Al4NP2Sb (P-4m2) was studied in HSE06, where its energy of formation equals -0.5 eV per atom.

Within N12, AlB2-type vanadium diboride (P6/mmm, No. 191) (remark: without LO-TO splitting) is found to have a top optical phonon of 923 cm⁻¹.